DFT results

PBE+D3(BJ) run on In2CdSe4 (#5) (remark: doubtful: it includes the strain energy of another functional's geometry) finished: energy relative to the I-42m order = 0.245 meV/atom
PBE run on Al3BN4 (#6), at a pressure of 2 GPa finished: lattice constant a = 4.793 Å, lattice constant b = 2.997 Å, lattice constant c = 5.209 Å, density = 3.280 g/cm³, mean distance to the nearest neighbour = 1.736 Å, shortest distance from Al to its first shell of neighbours = 1.838 Å
optB88-vdW run on Zr2SiGe (#12) finished: volume = 19 Å³/atom
PBE run on Al3Ga2As4Sb (#160), +1.2% (10-10) biaxial strain finished: volume = 25 Å³/atom
r2SCAN run on Cd2SeTe (#164) finished: density of states within about 0.4 eV of the Fermi level = 0.191 states/eV per atom
PBE0@PBE run on Zr2GeSiO8 (#156) finished: computed smallest direct gap = 6.379 eV
PBE run on NiCoRuSi6 (#44), at a pressure of 4 GPa finished: computed band gap = 0.0 eV
HSE06@PBE run on BaCsBr3 (#62) finished: computed smallest direct gap = 5.632 eV
PBEsol run on Pb2TiSnO6 (P4/mmm) (remark: doubtful) finished: mean electron mass = 0.71 m_e
r2SCAN run on Ni3PdSi4 (#6), uniaxial strain ε = +3.6% along [001] finished: lattice constant a = 5.267 Å, lattice constant b = 3.260 Å, lattice constant c = 5.962 Å, density = 6.406 g/cm³, mean distance to the nearest neighbour = 2.314 Å, shortest distance from Ni to its first shell of neighbours = 2.248 Å
PET-OMat-S (machine-learned potential) run on LaVMo2 (P2/m) finished: shear modulus (Hill average) = 29.71 GPa, Young's modulus (Hill average) = 80.00 GPa, Poisson's ratio (Hill average) = 0.347, longitudinal speed of sound in a polycrystal = 4.006 km/s, transverse speed of sound in a polycrystal = 1.941 km/s, elastic Debye temperature = 238.9 K
PBEsol run on half-Heusler NiScSb finished: bulk modulus = 115 GPa
GFN1-xTB (tight binding) run on GaP (#166) finished: shear modulus (Hill average) = 33.52 GPa, Young's modulus (Hill average) = 84.64 GPa, energy relative to the zinc blende structure = 151.1 meV/atom, Poisson's ratio (Hill average) = 0.262, Vickers hardness (empirical estimate) = 5.062 GPa, longitudinal speed of sound in a polycrystal = 5.415 km/s; vs experiment: GaP (F-43m): shear modulus = 56 GPa (polycrystal, 298 K), Young's modulus = 140 GPa, Poisson's ratio = 0.305 (298 K), longitudinal speed of sound = 6.3 km/s; GaP (sphalerite, F-43m): Vickers hardness = 940 kgf/mm² (50 g load, square pyramid)
PBE run on NbTa3O10 (#38), -3.6% (001) biaxial strain, out-of-plane dimension fixed finished: mean electron mass = 1.30 m_e
PBE run on NiCo3Fe4 (#229), uniaxial strain ε = -1% along [111] finished: lattice constant a = 5.674 Å, density = 8.345 g/cm³, mean distance to the nearest neighbour = 2.436 Å, shortest distance from Fe to its first shell of neighbours = 2.436 Å, longest distance from Fe to its first shell of neighbours = 2.464 Å, mean transverse strain = 0.235 %
r2SCAN run on ZnPb6Se7 (#166) finished: computed smallest direct gap = 0.453 eV